Simulation summary

formula & space group & case & method & result \\
\hline
chalcopyrite AgGaSe2 & I-42d & electrons & HSE06+SOC & thermopower S with 1e+18 carriers/cm³ at 300 K -228 μV K⁻¹; thermopower S with 1e+19 carriers/cm³ at 300 K -78 μV K⁻¹; thermopower S with 1e+20 carriers/cm³ at 300 K -22 μV K⁻¹ \\
ZrP2O6F2 & P-3m1 & electrons & r2SCAN+SOC & thermopower S with 1e+18 carriers/cm³ at 300 K -574 μV K⁻¹; thermopower S with 1e+19 carriers/cm³ at 300 K -377 μV K⁻¹; thermopower S with 1e+20 carriers/cm³ at 300 K -190 μV K⁻¹; thermopower S with 1e+21 carriers/cm³ at 300 K -42 μV K⁻¹ \\